GFN1-xTB (tight binding) predicts that TaTi3Se8 (No. 164) (+3.6% biaxial strain in the (0001) plane) (remark: doubtful: it relaxed to a cell whose proportions differ from the given one's by over 8%) has a density of states within about 0.4 eV of the Fermi level of 1.004 states/eV per atom, an energy relative to the unstrained cell of 17.41 meV/atom and a mean in-plane stress, positive in tension of 3.529 GPa.
optB88-vdW predicts that Co4NiSi10 (No. 12) (-1.2% uniaxial strain along [010]) has a density of states within about 0.4 eV of the Fermi level of 0.300 states/eV per atom, an energy relative to the unstrained cell of 1.102 meV/atom and a uniaxial stress, positive in tension of -2.253 GPa.
DFT-PBEsol predicts that W6MoN7 (No. 187) has a density of states within about 0.4 eV of the Fermi level of 0.511 states/eV per atom.
DFT-PBE gives Sr3TiRu2O9 (No. 65) (+0.75% uniaxial strain along [100]) a density of states within about 0.4 eV of the Fermi level of 0.347 states/eV per atom, a spin polarisation near the Fermi level of -21.07 %, a largest spin moment on one atom of 1.243 μB, an energy relative to the unstrained cell of 0.470 meV/atom and a uniaxial stress, positive in tension of 1.616 GPa.
DFT-PBEsol predicts that trinickel boride (Ni3B) (No. 62) (at 6 GPa) has a density of states within about 0.4 eV of the Fermi level of 0.855 states/eV per atom.
PBE+D3(BJ) predicts that Ta2SSe3 (No. 8) (remark: doubtful: the average over energy may be far from the value at the Fermi level itself, and can even change the other way) has a density of states within about 0.4 eV of the Fermi level of 0.616 states/eV per atom.
SCAN gives ZrMoN2 (No. 156) a density of states within about 0.4 eV of the Fermi level of 0.378 states/eV per atom.
PBE+D3(BJ) gives WTi2HfS8 (No. 187) (remark: doubtful: the average over energy may be far from the value at the Fermi level itself, and can even change the other way) a density of states within about 0.4 eV of the Fermi level of 0.245 states/eV per atom.